Computed values

r²SCAN gives Nb substituting for Zr in ZrTiSi4 in F222 (1 in 6) a density of states within about 0.4 eV of the Fermi level of 0.320 states/eV per atom. PW91 predicts that Nb substituting for W in WIrO4 in P-421m (12.5% Nb) has a density of states within about 0.4 eV of the Fermi level of 0.426 states/eV per atom. PBE gives a Ti atom occupying a Zr lattice site (Ti_Zr) in AuBe5-type ZrNi₅ (1 in 4) (remark: doubtful) a density of states within about 0.4 eV of the Fermi level of 1.146 states/eV per atom, a spin polarisation near the Fermi level of -16.01 % and a net spin moment of the cell of 1.948 μB. GFN1-xTB (tight binding) gives a neutral C-on-Ge antisite defect (C_Ge) in Si₄Ge₃C in P4̄3m, cubic (32-atom cell) a density of states within about 0.4 eV of the Fermi level of 0.135 states/eV per atom. GFN1-xTB (tight binding) gives NbWMo₂Se₈ in P3m1, trigonal a density of states within about 0.4 eV of the Fermi level of 0.281 states/eV per atom. SCAN gives a neutral vacancy on the W sublattice (V_W) (site 1 of 2) in W₃MoSi₈ in P2/m, monoclinic (24-atom cell) a density of states within about 0.4 eV of the Fermi level of 0.128 states/eV per atom. r²SCAN predicts that neutral interstitial H (Hᵢ) in L10 NiPt (32-atom cell) has a density of states within about 0.4 eV of the Fermi level of 1.005 states/eV per atom, a spin polarisation near the Fermi level of -61.97 %, a net spin moment of the cell of 20.42 μB and a largest spin moment on one atom of 0.992 μB. PBE gives W substituting for Ti (3-fold site) in Ti4TeS3 in P-6m2 (6.25% W) a density of states within about 0.4 eV of the Fermi level of 0.725 states/eV per atom.